Calculated properties

formula  symmetry  system  theory  remark  room-temperature resistivity [micro-ohm cm]
intermetallic ScCuCoGa  F4̄3m  -  PBEsol  -  29.5
Zr₂VC₃ (zirconium vanadium carbide)  Immm  -  PBEsol  -  77.6
intermetallic Y₂RuNi  P4/mmm  -  PBEsol  -  11.4
intermetallic AlPtNiZn  I4̄m2  -  r2SCAN  -  5.2
TaNi6Cd  P4/mmm  on the lattice of TaNi6In  PBEsol  -  17.8
ZrCuAl  P63/mmc  on the lattice of TiCuAl  PBEsol  -  35.3
NbMoGe4  C2/m  -  PBEsol  -  18.2
intermetallic Nb₃Mo₄  R3̄m  -  PBEsol  -  5.0
intermetallic PtCuAl₂  P6̄m2  -  r2SCAN  -  13.9
BaInAlGe₂ (barium indium aluminum germanide)  P3m1  -  PBEsol  doubtful  68.4
ZrRh  Pnma  on the lattice of ZrAl  PBEsol  -  48.2
TiNi2Si  P63/mmc  on the lattice of ScNi2Si  PBEsol  -  51.0